DFT results

Task: estimate the LAK on r2SCAN geometries result for an O atom (bonded to 2 In and 2 Zn at 1.95 to 2.44 Å) in In-Zn-O in the amorphous phase (In:Zn at. ratio 2:1) (melt-quench model no. 8, without defects) (remark: such values missed their lab check; a learned potential made the glass).
Answer: C_Q (e²qQ/h) of ¹⁷O 1.80 MHz

Task: estimate the LAK on r2SCAN geometries result for an O atom (bonded to 1 In, 2 Ga and 1 Zn; 3.37 Å from the defect) at an O vacancy with one H 3.6 Å away (charge -1; as H on metal; the missing O was bonded to 2 In and 1 Zn; the metals nearest to the vacant site are Zn at 1.4 Å, Ga at 1.5 Å, In at 2.4 Å, Zn at 2.9 Å and Zn at 3.5 Å) in InGaZnO4 (amorphous, quench rate = 3 K/ps) (remark: such values missed their lab check; a learned potential made the glass; metals trap two of the electrons, and in HSE06 such forms are almost never as stable as charge +1).
Answer: C_Q (e²qQ/h) of ¹⁷O -2.02 MHz

Task: estimate the DFT (r2SCAN) result for an O atom (bonded to 2 In, 1 Ga and 1 Zn; 3.11 Å from the defect) at an O vacancy holding one H (charge +1; as H on metal; the missing O was bonded to 2 In and 1 Zn; nearest metals In at 2.0 Å, Zn at 2.1 Å, In at 2.1 Å, Zn at 2.9 Å and Ga at 3.6 Å) in amorphous indium gallium zinc oxide with an atomic ratio of In:Ga:Zn = 2:1:2 (remark: such values missed their lab check; a learned potential made the glass).
Answer: C_Q (e²qQ/h) of ¹⁷O 3.87 MHz and quadrupole asymmetry parameter η 0.70

Task: estimate the DFT (r2SCAN) result for an O atom (bonded to 2 Ga and 1 Zn; 2.90 Å from the defect) at an O vacancy (charge +2; the missing O was bonded to 3 Ga; nearest metals Ga at 1.9 Å, Ga at 2.6 Å, Ga at 2.8 Å, Ga at 3.0 Å and Ga at 3.0 Å) in amorphous Ga-Zn oxide (Ga:Zn = 5:1) (remark: such values missed their lab check; a learned potential made the glass; includes a lasting rearrangement of the glass; the sign means little, as η is near 1).
Answer: C_Q (e²qQ/h) of ¹⁷O 5.23 MHz and quadrupole asymmetry parameter η 0.96

Q: What does LAK on r2SCAN geometries give for an O atom (bonded to 1 In and 2 Ga at 1.83 to 2.20 Å) in amorphous In-Ga oxide (In:Ga = 1:1) (defect-free, quenched sample 5) (remark: such values missed their lab check; a learned potential made the glass)?
A: The C_Q (e²qQ/h) of ¹⁷O is 4.56 MHz.

Task: estimate the HSE06 on r2SCAN geometries result for an O atom (of a hydroxyl; neighbours In at 2.18 Å (which has 6 O), In at 2.23 Å (5 O), In at 2.32 Å (5 O); H at 0.998 Å; 1.0 Å from the defect) at interstitial H (charge +1; as a hydroxyl; nearest metals In at 2.6 Å, Ga at 2.7 Å, In at 2.7 Å, In at 2.9 Å and In at 3.0 Å) in amorphous indium gallium zinc oxide with an atomic ratio of In:Ga:Zn = 3:1:1 (remark: such values missed their lab check; a learned potential made the glass).
Answer: C_Q (e²qQ/h) of ¹⁷O -4.83 MHz and quadrupole asymmetry parameter η 0.63

Q: What does r2SCAN with semicore states give for an O atom (bonded to 1 Ga and 3 Zn at 1.87 to 2.03 Å) in Ga-Zn-O in the amorphous phase (Ga:Zn at. ratio 1:1) (melt-quench model no. 5, without defects) (remark: such values missed their lab check; a learned potential made the glass)?
A: The C_Q (e²qQ/h) of ¹⁷O is -1.18 MHz.

Q: What does DFT (r2SCAN) give for an O atom (bonded to 1 In and 3 Zn; 3.37 Å from the defect) at an O vacancy (charge 0; the missing O was bonded to 1 In and 3 Zn; nearest metals Zn at 1.5 Å, Zn at 1.5 Å, In at 2.1 Å, Zn at 2.5 Å and Zn at 3.0 Å) in In-Zn-O in the amorphous phase (In:Zn at. ratio 1:3) (remark: such values missed their lab check; a learned potential made the glass; it may ionize in a larger cell)?
A: The C_Q (e²qQ/h) of ¹⁷O is -1.38 MHz and the quadrupole asymmetry parameter η is 0.89.

Q: What does LAK on r2SCAN geometries give for an O atom (bonded to 2 In and 1 Ga; 2.43 Å from the defect) at an O vacancy holding one H (charge -1; as H on metal; the missing O was bonded to 2 In and 1 Ga; nearest metals In at 1.9 Å, In at 1.9 Å, Ga at 1.9 Å, In at 3.3 Å and Ga at 3.5 Å) in In-Ga-O in the amorphous phase (In:Ga at. ratio 1:2) (remark: such values missed their lab check; a learned potential made the glass; metals trap two of the electrons, and in HSE06 such forms are almost never as stable as charge +1)?
A: The C_Q (e²qQ/h) of ¹⁷O is 4.01 MHz.

Q: What does DFT (r2SCAN) give for an O atom (neighbours Zn at 1.94 Å (which has 4 O), Zn at 1.97 Å (4 O), Zn at 2.00 Å (4 O), In at 2.19 Å (4 O); 3.15 Å from the defect) at an O vacancy (charge 0; the missing O was bonded to 1 In and 3 Zn; nearest metals Zn at 1.6 Å, In at 1.6 Å, Zn at 2.2 Å, Zn at 2.8 Å and In at 3.3 Å) in In-Zn-O in the amorphous phase (In:Zn at. ratio 1:2) (remark: such values missed their lab check; a learned potential made the glass; it may ionize in a larger cell)?
A: The C_Q (e²qQ/h) of ¹⁷O is -2.72 MHz and the quadrupole asymmetry parameter η is 0.65.

Q: What does LAK on r2SCAN geometries give for an O atom (bonded to 1 In and 2 Ga; 2.62 Å from the defect) at an O vacancy holding one H (charge +1; as H on metal; the missing O was bonded to 3 In and 1 Ga; nearest metals In at 2.1 Å, In at 2.3 Å, In at 2.3 Å, Ga at 2.4 Å and Ga at 3.7 Å) in amorphous indium gallium zinc oxide with an atomic ratio of In:Ga:Zn = 3:2:1 (remark: such values missed their lab check; a learned potential made the glass)?
A: The C_Q (e²qQ/h) of ¹⁷O is 4.82 MHz.

Task: estimate the HSE06 on r2SCAN geometries result for an O atom (bonded to 3 Ga; 3.70 Å from the defect) at interstitial H (charge -1; as a hydroxyl; nearest metals Ga at 2.4 Å, Ga at 2.4 Å, Ga at 2.9 Å, Ga at 3.3 Å and Ga at 3.4 Å) in amorphous Ga2O3 (remark: such values missed their lab check; a learned potential made the glass; metals trap two of the electrons; includes a lasting rearrangement of the glass).
Answer: C_Q (e²qQ/h) of ¹⁷O 6.11 MHz

Q: What does HSE06 on r2SCAN geometries give for an O atom (bonded to 3 Ga; 2.69 Å from the defect) at an O vacancy (charge +2; the missing O was bonded to 3 Ga; nearest metals Ga at 2.1 Å, Ga at 2.1 Å, Ga at 2.6 Å, Ga at 2.8 Å and Zn at 2.9 Å) in Ga-Zn-O in the amorphous phase (Ga:Zn at. ratio 2:1) (remark: such values missed their lab check; a learned potential made the glass)?
A: The C_Q (e²qQ/h) of ¹⁷O is 6.49 MHz.

Q: What does r2SCAN with semicore states give for an O atom (bonded to 1 Ga and 3 Zn at 1.89 to 2.33 Å) in amorphous indium gallium zinc oxide with an atomic ratio of In:Ga:Zn = 1:3:6 (melt-quench model no. 7, without defects) (remark: such values missed their lab check; a learned potential made the glass)?
A: The C_Q (e²qQ/h) of ¹⁷O is 2.44 MHz.

Task: estimate the DFT (r2SCAN) result for an O atom (bonded to 2 In and 1 Zn; 2.70 Å from the defect) at an O vacancy holding two H (charge 0; as two H on metals; the missing O was bonded to 2 In and 2 Zn; nearest metals Zn at 2.0 Å, In at 2.1 Å, Zn at 2.5 Å, In at 2.7 Å and In at 3.4 Å) in amorphous In-Zn oxide (In:Zn = 1:1) (remark: such values missed their lab check; a learned potential made the glass; the structure isn't a minimum in HSE06).
Answer: C_Q (e²qQ/h) of ¹⁷O 3.89 MHz and quadrupole asymmetry parameter η 0.43

Q: What does DFT (r2SCAN) give for an O atom (bonded to 3 In and 1 Ga; 2.62 Å from the defect) at an O vacancy (charge 0; the missing O was bonded to 1 In, 2 Ga and 1 Zn; nearest metals Ga at 1.6 Å, Ga at 1.6 Å, In at 2.2 Å, Zn at 2.4 Å and In at 3.7 Å) in amorphous In-Ga-Zn oxide (In:Ga:Zn = 2:1:1) (remark: such values missed their lab check; a learned potential made the glass; the sign means little, as η is near 1)?
A: The C_Q (e²qQ/h) of ¹⁷O is -2.30 MHz and the quadrupole asymmetry parameter η is 0.94.

Q: What does DFT (r2SCAN) give for an O atom (bonded to 3 In and 1 Zn; 2.55 Å from the defect) at an O vacancy (charge 0; the missing O was bonded to 3 In and 1 Zn; nearest metals Zn at 1.7 Å, In at 2.0 Å, In at 2.2 Å, In at 2.8 Å and Zn at 3.0 Å) in amorphous In-Ga-Zn oxide (In:Ga:Zn = 5:1:3) (remark: such values missed their lab check; a learned potential made the glass; it may ionize in a larger cell)?
A: The C_Q (e²qQ/h) of ¹⁷O is 3.59 MHz and the quadrupole asymmetry parameter η is 0.55.

Q: What does HSE06 on r2SCAN geometries give for an O atom (bonded to 3 In and 1 Ga; 2.29 Å from the defect) at an O vacancy with one H 2.8 Å away (charge -1; as H on metal; the missing O was bonded to 2 In and 2 Ga; the metals nearest to the vacant site are In at 1.8 Å, Ga at 1.9 Å, In at 2.2 Å, Ga at 2.5 Å and Ga at 3.6 Å) in amorphous In-Ga oxide (In:Ga = 2:1) (remark: such values missed their lab check; a learned potential made the glass; metals trap two of the electrons, and in HSE06 such forms are almost never as stable as charge +1; includes a lasting rearrangement of the glass; the sign means little, as η is near 1)?
A: The C_Q (e²qQ/h) of ¹⁷O is 4.00 MHz.

Q: What does LAK on r2SCAN geometries give for an O atom (bonded to 1 In and 2 Ga at 1.83 to 2.12 Å) (the higher in coupling of 2 such) in In-Ga-O in the amorphous phase (In:Ga at. ratio 1:5) (melt-quench model no. 7, without defects) (remark: such values missed their lab check; a learned potential made the glass)?
A: The C_Q (e²qQ/h) of ¹⁷O is 4.99 MHz.

Task: estimate the HSE06 on r2SCAN geometries result for an O atom (bonded to 2 In and 2 Zn; 3.68 Å from the defect) at interstitial H (charge +1; as a hydroxyl; nearest metals In at 2.6 Å, Ga at 2.6 Å, In at 2.7 Å, In at 3.1 Å and In at 3.2 Å) in amorphous indium gallium zinc oxide with an atomic ratio of In:Ga:Zn = 2:1:3 (remark: such values missed their lab check; a learned potential made the glass; includes a lasting rearrangement of the glass).
Answer: C_Q (e²qQ/h) of ¹⁷O 1.87 MHz

Q: What does LAK on r2SCAN geometries give for an O atom (bonded to 3 In; 3.25 Å from the defect) at an O vacancy (charge 0; the missing O was bonded to 3 In; nearest metals In at 1.8 Å, In at 1.9 Å, In at 2.4 Å, Zn at 3.0 Å and In at 3.8 Å) in amorphous In-Zn oxide (In:Zn = 5:1) (remark: such values missed their lab check; a learned potential made the glass)?
A: The C_Q (e²qQ/h) of ¹⁷O is -4.49 MHz.

Task: estimate the LAK on r2SCAN geometries result for an O atom (bonded to 3 Ga; 3.59 Å from the defect) at interstitial H (charge +1; as a hydroxyl; nearest metals Ga at 2.4 Å, Zn at 2.5 Å, Ga at 3.1 Å, Ga at 3.2 Å and Ga at 3.3 Å) in amorphous indium gallium zinc oxide with an atomic ratio of In:Ga:Zn = 1:4:1 (remark: such values missed their lab check; a learned potential made the glass; includes a lasting rearrangement of the glass).
Answer: C_Q (e²qQ/h) of ¹⁷O 4.75 MHz

Task: estimate the LAK on r2SCAN geometries result for an O atom (bonded to 4 In at 2.09 to 2.27 Å) (the lower in coupling of 2 such) in In2O3 (amorphous) (melt-quench model no. 7, without defects) (remark: such values missed their lab check; a learned potential made the glass).
Answer: C_Q (e²qQ/h) of ¹⁷O -1.73 MHz

Task: estimate the LAK on r2SCAN geometries result for an O atom (bonded to 1 Ga and 3 Zn at 1.84 to 2.07 Å) in Ga-Zn-O in the amorphous phase (Ga:Zn at. ratio 1:5) (melt-quench model no. 4, without defects) (remark: such values missed their lab check; a learned potential made the glass).
Answer: C_Q (e²qQ/h) of ¹⁷O 2.78 MHz

Task: estimate the LAK on r2SCAN geometries result for an O atom (bonded to 3 Zn; 3.93 Å from the defect) at interstitial H (charge -1; as a hydroxyl; nearest metals Zn at 2.3 Å, Zn at 2.4 Å, Zn at 2.4 Å, Zn at 2.7 Å and Ga at 2.9 Å) in Ga-Zn-O in the amorphous phase (Ga:Zn at. ratio 1:2) (remark: such values missed their lab check; a learned potential made the glass; it may ionize in a larger cell; metals trap two of the electrons, and in HSE06 such forms are almost never as stable as charge +1; includes a lasting rearrangement of the glass).
Answer: C_Q (e²qQ/h) of ¹⁷O 1.87 MHz

Q: What does HSE06 on r2SCAN geometries give for an O atom (bonded to 1 In and 3 Zn; 3.42 Å from the defect) at interstitial H (charge -1; as a hydroxyl; nearest metals Zn at 2.4 Å, Zn at 2.4 Å, In at 2.6 Å, Zn at 2.7 Å and In at 2.9 Å) in In-Zn-O in the amorphous phase (In:Zn at. ratio 1:5) (remark: such values missed their lab check; a learned potential made the glass; it may ionize in a larger cell; metals trap two of the electrons, and in HSE06 such forms are almost never as stable as charge +1)?
A: The C_Q (e²qQ/h) of ¹⁷O is -2.92 MHz.

Task: estimate the LAK on r2SCAN geometries result for an O atom (bonded to 3 In; 3.97 Å from the defect) at interstitial H (charge -1; as a hydroxyl; nearest metals In at 2.6 Å, In at 2.6 Å, In at 2.7 Å, In at 2.8 Å and In at 3.1 Å) in amorphous indium gallium zinc oxide with an atomic ratio of In:Ga:Zn = 10:1:1 (remark: such values missed their lab check; a learned potential made the glass; it may ionize in a larger cell; metals trap two of the electrons, and in HSE06 such forms are almost never as stable as charge +1).
Answer: C_Q (e²qQ/h) of ¹⁷O 4.81 MHz

Q: What does LAK on r2SCAN geometries give for an O atom (bonded to 4 In and 1 Ga at 2.10 to 2.61 Å) in amorphous indium gallium zinc oxide with an atomic ratio of In:Ga:Zn = 1:2:1 (melt-quench model no. 7, without defects) (remark: such values missed their lab check; a learned potential made the glass)?
A: The C_Q (e²qQ/h) of ¹⁷O is 1.96 MHz.

Q: What does DFT (r2SCAN) give for an O atom (bonded to 2 In and 1 Ga; 3.87 Å from the defect) at an O vacancy (charge 0; the missing O was bonded to 2 In and 2 Ga; nearest metals Ga at 1.7 Å, In at 2.3 Å, Ga at 2.4 Å, In at 2.5 Å and Ga at 3.5 Å) in In-Ga-O in the amorphous phase (In:Ga at. ratio 3:1) (remark: such values missed their lab check; a learned potential made the glass; the structure isn't a minimum in HSE06; it may ionize in a larger cell)?
A: The C_Q (e²qQ/h) of ¹⁷O is 5.50 MHz and the quadrupole asymmetry parameter η is 0.18.

Q: What does HSE06 on r2SCAN geometries give for an O atom (bonded to 2 In, 1 Ga and 1 Zn; 2.92 Å from the defect) at interstitial H (charge -1; as a hydroxyl; nearest metals Zn at 2.4 Å, In at 2.5 Å, Zn at 2.7 Å, In at 2.8 Å and In at 3.0 Å) in amorphous indium gallium zinc oxide with an atomic ratio of In:Ga:Zn = 4:1:1 (remark: such values missed their lab check; a learned potential made the glass; it may ionize in a larger cell; metals trap two of the electrons, and in HSE06 such forms are almost never as stable as charge +1)?
A: The C_Q (e²qQ/h) of ¹⁷O is -2.65 MHz.

Q: What does HSE06 on r2SCAN geometries give for an O atom (bonded to 2 Ga and 1 Zn; 3.66 Å from the defect) at an O vacancy with one H 3.1 Å away (charge -1; as H on metal; the missing O was bonded to 2 Ga and 1 Zn; the metals nearest to the vacant site are In at 1.8 Å, Zn at 2.1 Å, Ga at 2.7 Å, In at 3.0 Å and Ga at 3.1 Å) in amorphous indium gallium zinc oxide with an atomic ratio of In:Ga:Zn = 1:1:2 (remark: such values missed their lab check; a learned potential made the glass; it may ionize in a larger cell; metals trap two of the electrons, and in HSE06 such forms are almost never as stable as charge +1)?
A: The C_Q (e²qQ/h) of ¹⁷O is 5.11 MHz.

Task: estimate the DFT (r2SCAN) result for an O atom (bonded to 4 Zn; 2.66 Å from the defect) at interstitial H (charge -1; as H on metal; nearest metals In at 1.8 Å, In at 2.1 Å, Zn at 2.2 Å, Zn at 2.4 Å and Zn at 3.2 Å) in amorphous indium gallium zinc oxide with an atomic ratio of In:Ga:Zn = 1:1:4 (remark: such values missed their lab check; a learned potential made the glass; usually not the lowest form at this charge).
Answer: C_Q (e²qQ/h) of ¹⁷O 1.53 MHz and quadrupole asymmetry parameter η 0.26